DFT results

[r2SCAN+rVV10+SOC] (11-20) MgS4TeZn4 surface (No. 160), film thickness 7.9 Å: E_vac − E_CBM = 3.30 eV
[HSE06] (010) CdHg4S5 surface (No. 8), film thickness 6.2 Å: E_vac − E_CBM = 4.29 eV
[r²SCAN] Br2S2Zr, point defect Cl_Br in a sheet, 6.25% Cl-doped (remark: doubtful: the result may have an error that comes from the set-up or the analysis): E_vac − E_CBM = 4.56 eV
[MGGAC] TaOsSb, (110) film, about 13 Å thick (on the ordered crystal's own axes): E_vac − E_CBM = 4.34 eV
[r2SCAN+SOC] half-Heusler HfPtPb (F-43m), (110) surface, 4.5 Å film: E_vac − E_CBM = 3.92 eV
[LDA] (0001) I3InSn surface (No. 148), film thickness 7.8 Å: E_vac − E_CBM = 3.31 eV
[HSE06] CsAuF6 (R-3m), (11-20) surface, 12.1 Å film: E_vac − E_CBM = 5.78 eV
[LDA] CaGe2As2 (R-3m), sheet, 2 layers: E_vac − E_CBM = 4.00 eV